Computed values

amorphous SiO2 with 4.1 OH per nm², I atom (in I2Si; bonded to Si; one of 2 alike) of the adsorbed product of the step O-H* + O-SiI3* → (O)2SiI2* + HI (earlier: SiI4 binds at O-H and loses I as HI), coverage 0.69 per nm² | r²SCAN+rVV10 (remark: one small patch, and a learned potential made the glass; the surface is metastable, as it has a lower form; the product may have lower forms) | I–Si bond length: 2.43 Å | height above the topmost non-hydrogen atom of the adsorbate-free surface: 2.2 Å